Simulation summary

Task: estimate the r2SCAN meta-GGA result for an O atom (bonded to 1 In and 3 Zn; to 2 In and 2 Zn without the defect; 2.57 Å from the defect) at an O vacancy (charge 0; the missing O was bonded to 1 Ga and 2 Zn; nearest metals Ga at 1.4 Å, Zn at 1.6 Å, Zn at 2.4 Å, Zn at 3.2 Å and In at 3.5 Å) in low-density non-crystalline InGaZnO4 (mass density 5.24 g/cm³) (remark: not checked against measurements; a learned potential made the glass; with the core hole its sign may differ).
Answer: initial-state chemical shift of the O 1s binding energy from its mean in the defect-free film 0.16 eV and O 1s binding energy shift in the initial-state approximation, relative to the same atom without the defect 0.29 eV